solid Re(C10H8N)(CO)3 (C10H8N has SMILES C1=C[N-]C(=C2C=CC=C2)C=C1), molecular crystal, space group P21/c, 4 formula units per primitive cell / rev-vdW-DF2 (remark: this method missed its lab check on differences between like compounds; probably too high, as the crystal has no thermal expansion or disorder; a very soft mode may overstate the entropy and pressure) / S_gas − S_solid at 298 K and 1 bar 247 J/(mol K)